[PBEsol] α-cristobalite SiO2(101) with 4.9 single silanols per nm², band of the bend of OH bonded to C and Hf (mixed with the wag of CH2 bonded to C and O; twist of CH2 bonded to C and O; the higher in wavenumber of 2 such; one mode per cell) at the reacting site after the step O-HfCl3* + glycol → O-HfCl2(OCH2CH2OH)* + HCl (earlier: HfCl4 binds at O-H and loses Cl as HCl), 1.6 nm² cell (remark: such values missed their lab check in r2SCAN+rVV10; another conformer than in r2SCAN+rVV10; the product may have lower forms): harmonic wavenumber = 1146 cm-1